First-principles data

Y2InGaO6 (space group P-6m2)
functional: HSE06@PBE
calculated bandgap energy: 3.9 eV

WTiS2Se2 (space group Cm)
functional: GFN1-xTB (tight binding)
DOS within ~0.2 eV of E_F: 0.449 states/eV per atom

HfVN2 (space group P-6m2), +2.4% biaxial strain in the (0001) plane
functional: PET-OMat-S (machine-learned potential)
strain energy E_s: 17.09 meV atom⁻¹
mean in-plane stress σ_∥ (positive = tensile): 11.00 GPa

Nb3AsP2 (space group C2), ε_biax = -0.8% in the (001) plane
functional: DFT-PBEsol
calculated bandgap energy: 0.0 eV

alpha-gallium nitride, ε_biax = +1.5% in the (0001) plane
functional: DFT-PBE
lattice parameter along the a axis: 3.267 Å
c: 5.208 Å
crystallographic density D_x: 5.777 g cm⁻³
average distance from each atom to its closest neighbor: 1.979 Å
shortest Ga–neighbor distance in the first coordination shell: 1.979 Å
distance from Ga to its farthest first-shell neighbor: 1.987 Å
experimental value: unstrained GaN (hexagonal, P63mc): a = 3.189, c = 5.186 Å, density = 6.1 g/cm³ (293 K)

Si2CGe (space group Pm), ε_[001] = +2.4%, uniaxial
functional: DFT-PBEsol
lattice parameter along the a axis: 5.754 Å
lattice parameter b: 3.424 Å
c: 6.281 Å
crystallographic density D_x: 3.778 g cm⁻³
average distance from each atom to its closest neighbor: 2.057 Å
shortest Si–neighbor distance in the first coordination shell: 1.921 Å

3C-silicon carbide
functional: MACE-MPA-0 (machine-learned potential)
compression modulus: 217 GPa
experimental value: bulk modulus = 220 GPa (β)

H2CdO2, two-dimensional structure, under an in-plane biaxial strain of +1%
functional: DFT-PBEsol
remark: without LO-TO splitting
maximum zone-center phonon frequency (no LO-TO splitting): 3767 1/cm

PtFe5 (space group Cmmm)
functional: EAM (force field)
remark: without LO-TO splitting
maximum zone-center phonon frequency (no LO-TO splitting): 319 1/cm

IrAs (space group P63/mmc)
functional: MACE-MPA-0 (machine-learned potential)
E_form: -0.1 eV/atom

wurtzite tin carbide (space group P63mc)
functional: PET-MAD-S 1.6 (machine-learned potential)
average volume per atom: 16 Å3/atom

ScInN2 (space group P3m1)
functional: DFT-PBE
compression modulus: 129 GPa

LaYO3 (lanthanum yttrium oxide) (space group P3m1), under 10 GPa
functional: PBE0@PBE
calculated bandgap energy: 6.6 eV

Hf3SnS8, sheet, on the lattice of SnPt3S8
functional: DFT-PBE
E_vac − E_VBM: 6.5 eV

InGaTe2 (space group I222)
functional: DFT-PBE
remark: without LO-TO splitting
maximum zone-center phonon frequency (no LO-TO splitting): 195 1/cm

Au (space group Fm-3m)
functional: revPBE
compression modulus: 128 GPa
experimental value: bulk modulus = 173.2 GPa (fcc, 293 K)

ZnSnSSe (space group Amm2), at 6 GPa
functional: DFT-r2SCAN
lattice parameter along the a axis: 3.849 Å
lattice parameter b: 3.730 Å
c: 11.27 Å
crystallographic density D_x: 6.058 g cm⁻³
average distance from each atom to its closest neighbor: 2.501 Å

CdO (space group F-43m), +1% biaxial strain in the (110) plane
functional: MACE-MPA-0 (machine-learned potential)
strain energy E_s: 1.180 meV atom⁻¹
mean in-plane stress σ_∥ (positive = tensile): 1.123 GPa

PbGe (space group F-43m)
functional: DFT-PBE
compression modulus: 36 GPa

Co4NiIrCu2 (space group P2/m)
functional: DFT-PBEsol
mean distance between the iridium site and the 12 closest atoms: 2.536 Å

BaSrCdAs2 (space group P3m1)
functional: PET-MAD-S 1.6 (machine-learned potential)
Hill shear modulus: 20.31 GPa
aggregate Young's modulus Y (VRH): 52.27 GPa
elastic stiffness c11: 71.85 GPa
elastic stiffness c12: 33.63 GPa
elastic stiffness c13: 25.88 GPa
elastic stiffness c33: 57.59 GPa

SnMoS2Se2 (space group Cm)
functional: DFT-r2SCAN
remark: doubtful
DOS within ~0.2 eV of E_F: 0.314 states/eV per atom

EuCo2Si2 (space group I4/mmm), -3% biaxial strain in the (001) plane, other dimensions held
functional: DFT-PBE
net spin moment: 1.4 μ_B/atom

Pt4Co2Ge3 (space group Amm2)
functional: DFT-PBEsol
net spin moment: 0.2 μ_B/atom

B2 ruthenium aluminide
functional: revPBE
DOS within ~0.2 eV of E_F: 0.781 states/eV per atom
Fermi velocity averaged over the Fermi surface: 5.630 10⁵ m/s

RuCo4Ni2 (space group Cm)
functional: DFT (LDA)
remark: doubtful: it includes the strain energy of another functional's geometry
E_form: 0.1 eV/atom

CaTi2Pb2 (space group P4/nmm)
functional: MACE-MPA-0 (machine-learned potential)
remark: doubtful: it relaxed to a cell whose proportions differ from the given one's by over 8%
average volume per atom: 26 Å3/atom

Sb4S4BrI3 (space group Pm)
functional: PBE+D3(BJ)
E_form: -0.6 eV/atom

HfWCN (space group R3m)
functional: MACE-MPA-0 (machine-learned potential)
Hill shear modulus: 115.1 GPa
aggregate Young's modulus Y (VRH): 303.8 GPa
elastic stiffness c11: 435.0 GPa
elastic stiffness c12: 221.9 GPa
elastic stiffness c13: 206.4 GPa
elastic stiffness c33: 388.4 GPa

TiTaC2 (space group P4/mmm)
functional: PET-OMAD-S (machine-learned potential)
compression modulus: 271 GPa

YMg2 (space group P63/mmc)
functional: DFT (LDA)
DOS within ~0.4 eV of E_F: 1.107 states/eV per atom

CoCuSbP (space group P3m1), ε_biax = -1% in the (11-20) plane
functional: DFT (LDA)
DOS within ~0.2 eV of E_F: 0.514 states/eV per atom
Fermi velocity averaged over the Fermi surface: 5.150 10⁵ m/s
strain energy E_s: 1.616 meV atom⁻¹
mean in-plane stress σ_∥ (positive = tensile): -1.736 GPa